Compound	Symmetry	System	Method	Remark	Result
surface obtained by adding 17.8 Br atoms per nm² to bare Al(110)	-	recoil ejection of Br from the surface, PKA: outermost Br with 1 Br–Al bond to the surface, direction: outward normal, cell: 0.90 nm², temperature: 0 K	PBEsol on r²SCAN geometries	the same calculation in r2SCAN missed its lab check on differences between elements' cohesive energies	neutral Br removal energy at frozen geometry 3.97 eV
polar o-HfO2 with 6.25% of the cations replaced by Ba and 3.12% of the O sites left vacant as compensation	-	(111)-oriented film at 0% biaxial strain, single Hf30Ba2O62 special quasirandom structure	r2SCAN	not checked against measurements	direction-averaged clamped-strain static permittivity 22.5; κ along the surface normal of the film (static, fixed strain) 23.3; average high-frequency dielectric constant ε∞ 4.65; ε11^S (static, a = long axis) 20.8; κ along b (static, fixed strain) 22.6; κ along the polar axis c (static, fixed strain) 24.0
SiMe3(NHSiMe3) adsorbed on Si(100)-(2×1), with one F on each dimer atom	-	coverage 0.85 × 10¹⁴ cm⁻², molecular state	r²SCAN+rVV10	-	q_ads (Bader, net) 0.06 e; ΔE_vac on adsorption -0.15 eV
alpha-cristobalite SiO2 (101) surface carrying 4.9 × 10¹⁴ single silanols/cm²	-	band of the Si-O stretch of O bonded to Hf and Si (mixed with the Hf-O stretch of O bonded to Hf and Si; one mode per cell) at the reacting site after the step O-HfBr3* + H2O → O-HfBr2(OH)* + HBr (earlier: HfBr4 binds at O-H and loses Br as HBr), cell area 1.6 nm²	rev-vdW-DF2	such values missed their lab check in r2SCAN+rVV10; the product may have lower forms	harmonic frequency ω 1010 cm^-1
initially bare rutile SnO2(110), after replacing 7.0 O per nm² by 2 F each	-	reaction O(surface) + 2 HF(g) → 2 F(surface) + H2O(g), 1.29 nm² cell	HSE06//r²SCAN+rVV10	not checked against measurements; a rebuilt layer, which a real surface needn't reach; sensitive to the slab's thickness	mean energy of reaction for building up this coverage from zero -1.12 eV; ΔEr averaged over the coverage interval starting at 4.7 nm⁻² and ending at this coverage -0.26 eV
a-Ga-Zn-O (cation ratio Ga:Zn = 1:5)	-	Ga atom (bonded to 4 O and 1 H; to 5 O without the defect; 1.83 Å from the defect) at an O vacancy holding one H (charge -1; as H on metal; the missing O was bonded to 1 Ga and 3 Zn; nearest metals Zn at 1.6 Å, Zn at 2.2 Å, Zn at 2.2 Å, Ga at 2.3 Å and Zn at 3.3 Å)	r2SCAN	such values missed their lab check; a learned potential made the glass; it may ionize in a larger cell; metals trap two of the electrons, and in HSE06 such forms are almost never as stable as charge +1	⁷¹Ga quadrupolar coupling constant C_Q -15.8 MHz; quadrupole asymmetry parameter η 0.29
NH2N* dissociation to NH2* + N* at the (100) surface of rhodium	-	-	RPBE//rev-vdW-DF2	-	activation energy from the adsorbed reactant 0.65 eV
rhombohedral LaAlO3	R-3c	Ar migration by the interstitial mechanism, path: the lowest for long-range travel, charge 0	r2SCAN	rough, as the host's stress is far from linear; a rival form or path lies close; not checked against measurements	migration volume (positive if pressure raises the barrier) 3.8 Å3; strain derivative of the migration barrier for biaxial strain in the (001) plane (tensile positive) -127 meV/%; lower limit over orientations of the slope of hopping barrier versus tensile strain, uniaxial loading along [100] -205 meV/%; upper limit over orientations of the slope of hopping barrier versus tensile strain, uniaxial loading along [100] 125 meV/%
biaxially strained (−1.5%) clean Ge(001)-(2×1)	-	reaction SiH3CH3(g) → SiH2CH3* + H* (dissociative adsorption) at the two atoms of one dimer (bare Ge and bare Ge), 2.48 nm² surface cell	transition-state theory on RPBE//r²SCAN+rVV10	r2SCAN+rVV10 missed its lab check on barriers	base-10 logarithm of the per-site rate (s⁻¹, per free site) of barrier crossing from the gas at 1 Torr and 300 °C -5.8; base-10 logarithm of the per-site rate (s⁻¹, per free site) of barrier crossing from the gas at 1 Torr and 400 °C -4.7; base-10 logarithm of the per-site rate (s⁻¹, per free site) of barrier crossing from the gas at 1 Torr and 500 °C -3.8
reaction Ru(EtCp)2* + O* → Ru(cyclo[C(CH2CH3)CCHCHCH])(EtCp)* + OH* on Ru(10-15) precovered with 5.9 O per nm²	-	surface cell area 1.69 nm²	rev-vdW-DF2	the search may have missed a lower arrangement of the layer	breaking C-H bond distance at the TS 1.40 Å; d(H–O) at the transition state for the incipient bond 1.35 Å; ν‡ (magnitude of the imaginary frequency, fixed slab) 1560 cm^-1; q_ads(TS), net Bader charge -0.70 e; change in forward activation energy on including zero-point energy -0.11 eV
wurtzite aluminium nitride	-	Ru at the Al position, charge -2, spin 3/2, about C3v symmetry, nucleus: Al with 4 N at 1.82 to 1.91 Å, 3.27 Å from the atom with the most spin, mean of 3 alike	PBEsol on HSE06 geometries	the isotropic part lacks core polarization	²⁷Al Fermi contact coupling A_iso 3.24 MHz; axial part b of the aluminum-27 hyperfine interaction (A∥ = A_iso + 2b) 0.41 MHz
In-Ga-Zn oxide (amorphous, 2:3:1 metal atomic ratio)	-	O atom (bonded to 2 In, 1 Ga and 1 Zn; to 2 In and 1 Zn without the defect; 3.85 Å from the defect) at an O vacancy with one H 4.2 Å away (charge -1; as H on metal; the missing O was bonded to 2 In and 2 Ga; the metals nearest to the vacant site are In at 1.6 Å, Zn at 1.8 Å, Ga at 1.9 Å, Ga at 3.1 Å and Ga at 3.6 Å)	r2SCAN	not checked against measurements; a learned potential made the glass; it may ionize in a larger cell; metals trap two of the electrons, and in HSE06 such forms are almost never as stable as charge +1; without the cell's charged background, about 0.2 eV higher per unit of positive charge; with the core hole its sign may differ	initial-state ΔBE(O 1s) vs. the O mean in the defect-free film -0.10 eV; initial-state chemical shift of the O 1s XPS binding energy from the same atom's defect-free value 0.09 eV